DFT results

compound; space group; theory; result
trigonal TiSrLi₂O₄; P3₁21; HSE06 hybrid DFT; atomic volume 12.3 Å³ per atom
tetragonal Lu₂Ba₃O₅Se; P4/mmm; HSE06 hybrid DFT; atomic volume 19.6 Å³ per atom
rhombohedral Mg₄Li₆O₇; R3̄m; r2SCAN meta-GGA; decomposition energy ΔEd (compound minus competing phases) 27 meV atom⁻¹
Heusler Ru2TiSn; Fm-3m; DFT (PBE); compression modulus 208 GPa